## InCuOTe in Pmm2, at 2 GPa
RPBE+D3 results
electronic density of states near the Fermi level (within about 0.2 eV): 0.302 states/eV per atom
Fermi velocity averaged over the Fermi surface: 4.004 10⁵ m/s

## LiBi in No. 123
r²SCAN results
remark: doubtful
electronic density of states near the Fermi level (within about 0.2 eV): 0.314 states/eV per atom